Ga4P2AsSb in No. 6 was studied in PET-OMat-S+D3(BJ) (machine-learned potential), where its Debye temperature ΘD from the average sound velocity equals 327.5 K.
Within MACE-MPA-0 (machine-learned potential), Cd3MnO4 in Pm-3m is found to have a Debye temperature ΘD from the average sound velocity of 359.1 K.
Hf in No. 191 was studied in PBEsol, where its Debye temperature ΘD from the average sound velocity equals 257.7 K. In experiments on Hf (phase not stated), the Debye temperature is 252 K (low temperature limit).
SrFI in P63/mmc was studied in revPBE, where its Debye temperature ΘD from the average sound velocity equals 216.2 K.
Al5P2As2Sb in No. 44 was studied in SevenNet-l3i5+D3(BJ) (machine-learned potential), where its Debye temperature ΘD from the average sound velocity equals 352.8 K.
BAlAsSb in No. 25 was studied in PET-MAD-S 1.6 (machine-learned potential), where its Debye temperature ΘD from the average sound velocity equals 386.9 K.
Within vdW-DF, Li2BiNbO6 in No. 148 is found to have a Debye temperature ΘD from the average sound velocity of 487.5 K.
VMn2Sn in No. 225 was studied in PBEsol, where its Debye temperature ΘD from the average sound velocity equals 461.4 K.
γ-Ni was studied in r2SCAN, where its Debye temperature ΘD from the average sound velocity equals 516.5 K. In the lab, Ni (Fm-3m) shows a Debye temperature of 440 K (calorimetric, low-temperature limit).
Within rigid-ion Morse (force field), MgMnO2 in No. 8 (remark: doubtful: it relaxed to a cell whose proportions differ from the given one's by over 8%) is found to have a Debye temperature ΘD from the average sound velocity of 350.0 K.
NaMnF3 in No. 221 was studied in PET-OMat-S (machine-learned potential), where its Debye temperature ΘD from the average sound velocity equals 381.4 K.
Within PET-OMAD-S (machine-learned potential), Ge11Sn3 in No. 8 is found to have a Debye temperature ΘD from the average sound velocity of 267.1 K.
TaZrC2 in No. 166 was studied in PBEsol, where its Debye temperature ΘD from the average sound velocity equals 642.3 K.
Al5InN4As2 in No. 8 was studied in PET-OMat-S (machine-learned potential), where its Debye temperature ΘD from the average sound velocity equals 439.0 K.
Ce3TiO8 in C2/m was studied in PBEsol, where its Debye temperature ΘD from the average sound velocity equals 378.9 K.
Within PBE, SnPtS2Se2 in No. 44 is found to have a Debye temperature ΘD from the average sound velocity of 226.9 K.